We ran r2SCAN+rVV10 on orthorhombic La$_2$ZnS$_4$ [Pnma] and found that its calculated smallest direct gap is 3.02 eV.
When tetragonal In$_2$PoSe$_2$ [I4$_1$md] is calculated with DFT-HSE06, the calculated smallest direct gap is 1.81 eV, the calculated fundamental gap including spin–orbit effects is 1.40 eV and the calculated direct band gap with SOC is 1.42 eV.
When monoclinic CsNaF$_3$ [C2/m] is calculated with DFT-r2SCAN, the calculated smallest direct gap is 1.11 eV.
We ran DFT-HSE06 on monoclinic Na$_6$Br$_5$Cl [C2/m] and found that its calculated smallest direct gap is 5.56 eV, its calculated fundamental gap including spin–orbit effects is 5.39 eV and its calculated direct band gap with SOC is 5.39 eV.
When Tl3GdS3 [P21/m] is calculated with DFT-HSE06, the calculated smallest direct gap is 1.86 eV and the calculated fundamental gap including spin–orbit effects is 1.47 eV.
When monoclinic UAs$_2$O$_6$ [C2/m] is calculated with DFT-HSE06, the calculated smallest direct gap is 3.10 eV, the calculated fundamental gap including spin–orbit effects is 2.90 eV and the calculated direct band gap with SOC is 2.97 eV.
When monoclinic Sr$_2$MnHfO$_6$ [C2/m] is calculated with DFT-HSE06, the calculated smallest direct gap is 3.48 eV and the calculated fundamental gap including spin–orbit effects is 3.48 eV.
We ran DFT-HSE06 on trigonal W$_3$MoSe$_6$S$_2$ [P3m1] and found that its calculated smallest direct gap is 1.06 eV, its calculated fundamental gap including spin–orbit effects is 0.79 eV and its calculated direct band gap with SOC is 0.79 eV.
When Li2NiSn3O8 [R-3m] is calculated with DFT-HSE06, the calculated smallest direct gap is 3.54 eV and the calculated fundamental gap including spin–orbit effects is 3.54 eV.
We ran DFT-HSE06 on LaY2N3 [C2/m] and found that its calculated smallest direct gap is 1.19 eV and its calculated fundamental gap including spin–orbit effects is 1.05 eV.
We ran DFT-HSE06 on Cs2Ag2SnTe4 [Fmm2] and found that its calculated smallest direct gap is 1.25 eV, its calculated fundamental gap including spin–orbit effects is 1.12 eV and its calculated direct band gap with SOC is 1.26 eV.
We ran DFT-r2SCAN on Na3InV2O8 [C2/m] and found that its calculated smallest direct gap is 3.88 eV.
When ZnAl2Se3S [P1] is calculated with DFT-HSE06, the calculated smallest direct gap is 3.47 eV and the calculated fundamental gap including spin–orbit effects is 3.40 eV.
We ran DFT-HSE06 on MgBeSi2As4 [I-4] and found that its calculated smallest direct gap is 1.79 eV and its calculated fundamental gap including spin–orbit effects is 1.69 eV.
We ran DFT-HSE06 on monoclinic BaCaMoF$_7$ [P2$_1$/c] and found that its calculated smallest direct gap is 4.93 eV.
We ran DFT-HSE06 on monoclinic Cs$_2$Pa$_3$O$_8$ [C2/m] and found that its calculated smallest direct gap is 0.66 eV.
We ran GW (G0W0 from r2SCAN) on HgAsP [P3m1] and found that its calculated smallest direct gap is 1.69 eV, its Z factor at the valence band edge is 0.76, its QP weight at the CBM is 0.79, its calculated fundamental gap including spin–orbit effects is 0.90 eV and its calculated direct band gap with SOC is 1.63 eV.
We ran DFT-HSE06 on triclinic C$_7$H$_5$NO$_5$ [P$\bar{1}$] and found that its calculated smallest direct gap is 3.49 eV and its calculated fundamental gap including spin–orbit effects is 3.47 eV.
When CaSb4O4(SO4)2(OH)2·2H2O [C2/c] is calculated with r2SCAN+rVV10, the calculated smallest direct gap is 4.15 eV and the calculated fundamental gap including spin–orbit effects is 4.09 eV.
When tetragonal Ag$_2$MnI$_4$ [P$\bar{4}$2m] is calculated with DFT-HSE06, the calculated smallest direct gap is 3.36 eV and the calculated fundamental gap including spin–orbit effects is 3.12 eV.
We ran DFT-HSE06 on monoclinic Na$_4$ReN$_3$ [Cc] and found that its calculated smallest direct gap is 3.80 eV, its calculated fundamental gap including spin–orbit effects is 3.62 eV and its calculated direct band gap with SOC is 3.69 eV.
When monoclinic Na$_2$Ru$_3$O$_8$ [C2/m] is calculated with DFT-HSE06, the calculated smallest direct gap is 1.54 eV.
When orthorhombic manganese germanium nitride (MnGeN$_2$) [Pna2$_1$] is calculated with DFT-HSE06, the calculated smallest direct gap is 3.18 eV.
When orthorhombic ordered In$_{0.2}$Al$_{0.8}$Sb [Imm2] is calculated with DFT-HSE06, the calculated smallest direct gap is 1.68 eV, the calculated fundamental gap including spin–orbit effects is 1.41 eV and the calculated direct band gap with SOC is 1.61 eV.
When orthorhombic Sr$_2$BN$_2$H [Pnma] is calculated with DFT-HSE06, the calculated smallest direct gap is 4.10 eV and the calculated fundamental gap including spin–orbit effects is 4.08 eV.
We ran DFT-HSE06 on monoclinic LaTiO$_3$Br [C2/m] and found that its calculated smallest direct gap is 4.56 eV and its calculated fundamental gap including spin–orbit effects is 4.48 eV.
We ran DFT-HSE06 on monoclinic Cu$_2$ZnSnTeSe$_3$ [Cm] and found that its calculated smallest direct gap is 0.53 eV, its calculated fundamental gap including spin–orbit effects is 0.44 eV and its calculated direct band gap with SOC is 0.44 eV.
When monoclinic Y$_5$Pa$_2$O$_{12}$ [C2/m] is calculated with DFT-HSE06, the calculated smallest direct gap is 1.67 eV.
When CsLiAm2O4 [Cmcm] is calculated with DFT-HSE06, the calculated smallest direct gap is 1.77 eV.
We ran DFT-HSE06 on monoclinic Ba$_4$Fe$_3$Se$_{10}$ [P2$_1$/c] and found that its calculated smallest direct gap is 1.41 eV.
We ran DFT-HSE06 on triclinic V$_2$O$_3$F$_3$ [P1] and found that its calculated smallest direct gap is 2.95 eV.
When SrNiCo2F8 [P2/m] is calculated with DFT-HSE06, the calculated smallest direct gap is 5.16 eV.